α-quartz silicon dioxide, P at the Si position, charge 0, spin 1/2, about C2 symmetry, nucleus: O with 2 Si at 1.61 to 1.62 Å, 4.09 Å from the atom with the most spin, mean of 2 alike
functional: hybrid DFT (HSE06)
remark: this charge is never the stable one
¹⁷O A-tensor eigenvalue of smallest magnitude: -3.10 MHz
intermediate-magnitude principal value of the ¹⁷O hyperfine tensor: -3.20 MHz
principal component of A(¹⁷O) with the largest absolute value: -8.54 MHz
core-polarisation term of the isotropic ¹⁷O HFCC: 1.28 MHz

monoclinic HfO2 [P21/c], P on O's site, charge 0, spin 1/2, on the O site with 3 Hf at a mean 2.08 Å, about C1 symmetry, nucleus: O with 3 Hf at 2.02 to 2.25 Å, 2.63 Å from the atom with the most spin
functional: hybrid DFT (HSE06)
remark: this charge is never the stable one
¹⁷O A-tensor eigenvalue of smallest magnitude: -6.83 MHz
intermediate-magnitude principal value of the ¹⁷O hyperfine tensor: -7.08 MHz
principal component of A(¹⁷O) with the largest absolute value: -36.9 MHz
core-polarisation term of the isotropic ¹⁷O HFCC: 8.26 MHz